First-principles data

Within HSE06 hybrid DFT, the (001) surface of LaAuS2 (Pmma) (17.3 Å film) is found to have a specific surface energy of 0.26 J/m^2.

Within MACE-MPA-0 (machine-learned potential), a (110)-oriented GaNiCoTi surface (F4̄3m) (d_slab = 4.1 Å) is found to have a specific surface energy of 1.69 J/m^2.

Within SCAN+rVV10, an In atom occupying an Y lattice site (In_Y) in ZrYN₂ (P4/mmm) (1 in every 8 substituted) is found to have a mean density of states in a window of roughly ±0.4 eV centred on E_F of 0.215 states/eV per atom.

Within HSE06 hybrid DFT, a 2D slab of Mn₂GeBr₆ (C2/m) (layer count 2) is found to have a VBM depth below vacuum of 6.81 eV.

Within HISS, Ir3InAl2 (P4/mmm) is found to have a mean density of states in a window of roughly ±0.4 eV centred on E_F of 0.184 states/eV per atom.

Within r²SCAN+D3(BJ)-ATM, a neutral Li antisite on the Ge site (Li_Ge) in CdLi₂GeS₄ (Pmn2₁) (supercell of 32 atoms) is found to have a net spin magnetic moment per cell of 1 Bohr magnetons and a highest spin magnetic moment among all atomic sites of 0.240 Bohr magnetons.

A neutral Al-site vacancy (V_Al) (site 7 of 7) in Al₇P₆As (R3m) (56-atom supercell, referenced to the pure elements) was studied in r²SCAN+rVV10 (remark: doubtful: it includes the strain energy of another functional's geometry), where its defect formation energy equals 5.26 eV.

a (100)-oriented Ag₂SiSe₃ surface (Cmc2₁) (d_slab = 6.0 Å) was studied in DFT (PBEsol), where its specific surface energy equals 0.17 J/m^2.

A Pd atom occupying a Rh lattice site (Pd_Rh) in Ag₃RhCa₄ (R3̄m) (1 in every 4 substituted) was studied in r2SCAN meta-GGA, where its a equals 5.128 Å, its lattice parameter c equals 25.01 Å, its average nearest-neighbor distance at the 8-coordinate dopant site equals 3.113 Å and its ΔV_atom/V_atom equals 0.764 %.

A neutral Ti vacancy in Ta2TiC3 (P-3m1) (48-atom cell) was studied in r2SCAN meta-GGA, where its mean density of states in a window of roughly ±0.4 eV centred on E_F equals 0.259 states/eV per atom.

Within r2SCAN meta-GGA, the (100) surface of Ti2Pt (I4/mmm) (11.0 Å film) is found to have an E_vac − E_F of 3.75 eV.

Within r²SCAN+D3(BJ), RuPt5 (P4/mmm) is found to have a calculated electronic band gap of 0.00 eV.

Within DFT (PBEsol), a (101̄0)-oriented Co₂Ru₃ surface (P3̄m1) (d_slab = 9.1 Å) is found to have a magnetization M of 0.59 μ_B/atom.

Within r2SCAN meta-GGA, a Ga atom occupying a Si lattice site (Ga_Si) (site 1 of 2) in SiO₂ (Ibam) (1 in every 18 substituted) is found to have an a of 4.863 Å, a cell parameter along the b axis of 10.85 Å, a lattice parameter c of 8.942 Å, an average nearest-neighbor distance at the 4-coordinate dopant site of 1.800 Å and a ΔV_atom/V_atom of 1.224 %.

a (001)-oriented AgCaSr surface (C2/m) (d_slab = 14.5 Å) was studied in r2SCAN meta-GGA, where its E_vac − E_F equals 2.70 eV.

Within HISS, a (100)-oriented high-pressure UO₃ surface (d_slab = 7.8 Å) (remark: doubtful: it includes the strain energy of another functional's geometry) is found to have a specific surface energy of 0.62 J/m^2.